DFT results

LDA (on a learned potential's structures, which DFT didn't relax again where its forces were small, with any size correction from that potential's own relaxations) gives ThOTe (space group P4/nmm) (ion: Cu, by: interstitial, directions: 1) a diffusion barrier for interstitial Cu of 1.73 eV. r2SCAN (on a learned potential's structures, which DFT didn't relax again where its forces were small, with any size correction from that potential's own relaxations) predicts that O7Sr2Ta2 (space group Imma, No. 74) (ion: Cu, by: interstitial, directions: 1) has a diffusion barrier for interstitial Cu of 1.07 eV. r2SCAN (on a learned potential's structures, which DFT didn't relax again where its forces were small, with any size correction from that potential's own relaxations) gives GaO7SbY2 (space group Imma, No. 74) (ion: Cu, by: interstitial, directions: 1) a diffusion barrier for interstitial Cu of 1.35 eV. LDA (on a learned potential's structures, which DFT didn't relax again where its forces were small, with any size correction from that potential's own relaxations) predicts that NdOCl (space group P4/nmm) (ion: Cu, by: interstitial, directions: 1) has a diffusion barrier for interstitial Cu of 1.11 eV. r2SCAN (on a learned potential's structures, which DFT didn't relax again where its forces were small, with any size correction from that potential's own relaxations) gives Al2B2O7Sr (space group R-3c, No. 167) a diffusion barrier for interstitial Cu of 0.32 eV. r2SCAN (on a learned potential's structures, which DFT didn't relax again where its forces were small, with any size correction from that potential's own relaxations) gives MgAl2O4 spinel (space group Fd-3m) (ion: Cu, by: interstitial, directions: 1) a diffusion barrier for interstitial Cu of 0.12 eV. r2SCAN (on a learned potential's structures, which DFT didn't relax again where its forces were small, with any size correction from that potential's own relaxations) gives cubic FLaO (space group F-43m, No. 216) (ion: Cu, by: interstitial, directions: 1) a diffusion barrier for interstitial Cu of 2.06 eV. r2SCAN (on a learned potential's structures, which DFT didn't relax again where its forces were small, with any size correction from that potential's own relaxations) predicts that BeO7Si2Sr2 (space group P-42_1m, No. 113) (ion: Cu, by: interstitial, directions: 1) has a diffusion barrier for interstitial Cu of 1.77 eV.